Simulation summary

Formula	Space group	Functional	Drude plasma energy ħΩ_p [eV]	rms electron group velocity at E_F [×10⁵ m/s]	Interconnect figure of merit ρλ [×10⁻¹⁶ Ω m²]	ħω_p,min [eV]	max. plasma freq. [eV]	Electrical resistivity times electron mean free path (ρ·λ) for transport along the best axis [×10⁻¹⁶ Ω m²]
Ba₂SrCaCu	No. 123	r2SCAN	2.35	3.62	35.4	2.25	2.40	34.5
Rh₁₄IrPt	No. 38	r2SCAN	6.60	4.16	5.23	6.36	6.73	5.11
Sr₂RhPtIn₄	No. 38	r2SCAN	4.27	6.38	17.8	3.45	4.83	14.3
NbVCo	No. 74	r2SCAN	3.05	2.36	13.6	2.99	3.16	12.7
palladium diselenide	No. 166	r²SCAN+rVV10	1.85	3.64	53.4	1.83	1.90	49.0
Pb₄ZrSb₃O₁₃	No. 160	r2SCAN	2.30	4.69	45.7	2.25	2.33	45.5
MgTi₂Co₃	No. 123	r2SCAN	4.23	4.73	13.9	4.21	4.25	13.4
Nb₃InC	No. 63	r2SCAN	3.30	3.61	17.8	2.76	3.74	14.1